Computed values

monoclinic Br₃CaIK₂ (Cm); HSE06 hybrid DFT; calculated smallest direct gap: 4.634 eV
GaAl2BN4 (I-4), at 3 GPa; rSCAN; calculated smallest direct gap: 3.730 eV
tetragonal ordered Ge₀.₂₅Si₀.₇₅ (P4̄m2), at 0.5 GPa; DFT-LDA; calculated smallest direct gap: 0.493 eV
rhombohedral calcium stannate (R3̄), -3% uniaxial strain along [11-20]; CAM-B3LYP; calculated smallest direct gap: 8.264 eV; energy relative to the unstrained cell: 6.807 meV/atom; uniaxial stress, positive in tension: -5.254 GPa